[rev-vdW-DF2] Q³ α-cristobalite SiO2(101) surface (4.9 SiOH nm⁻²), band of the symmetric N-H stretch of NH2 bonded to Hf and N (one mode per cell) at the reacting site after the step O-HfCl3* + N2H4 → O-HfCl2(NHNH2)* + HCl (earlier: HfCl4 binds at O-H and loses Cl as HCl), slab model with a cell area of 1.6 nm² (remark: such values missed their lab check in r2SCAN+rVV10; the product may have lower forms): harmonic wavenumber = 3321 cm-1
[DFT (PBEsol)] clean Si(001)-(2×1) surface, band of the antisymmetric Si-H stretch of SiH2 bonded to C and Si (one mode per cell) at the reacting site after the step Si2H6(g) → Si2H5* + H* (at the two atoms of one dimer (bare Si and bare C)), slab model with a cell area of 2.4 nm² (remark: the product may have lower forms): harmonic wavenumber = 2121 cm-1